First-principles data

a-InGaO (In:Ga = 1:5), Ga atom (bonded to 4 O; 3.62 Å from the defect) at an O vacancy holding two H (charge 0; as two H on metals; the missing O was bonded to 3 Ga; nearest metals Ga at 1.9 Å, Ga at 1.9 Å, Ga at 2.1 Å, Ga at 3.1 Å and Ga at 3.6 Å) by r2SCAN (remark: not checked against measurements; a learned potential made the glass; with the core hole its sign may differ) → Ga 1s binding energy shift in the initial-state approximation, relative to the Ga mean in the pristine film 0.13 eV, defect-induced initial-state shift in the Ga 1s binding energy of the same atom -0.02 eV